reaction Sc(CH3NCH2)(N(CH3)2)* → Sc(N(CH3)2)* + CH3NCH2* on Sc/Si-terminated ScSi(010) (axes c < a < b) | rev-vdW-DF2 | scandium-nitrogen distance in the activated complex (bond being broken) 3.92 Å | imaginary frequency of the transition state (magnitude, rigid slab) 149 cm⁻¹ | q_Bader(ads) at the TS -0.97 e | zero-point energy correction to the forward activation energy -0.02 eV